First-principles data

According to DD-PBE0 on HSE06 geometries, Pd on C's site in C in Fd-3m (charge -2, spin 1, about C3v symmetry, nucleus: C with 4 C at 1.54 to 1.57 Å, 2.91 Å from the atom with the most spin, mean of 6 alike) has a ¹³C Fermi contact term a of 6.25 MHz, an axial component b of the carbon-13 hyperfine tensor (A∥ = a + 2b) of 0.60 MHz and a Voronoi atomic spin population ρ of 0.012 electrons.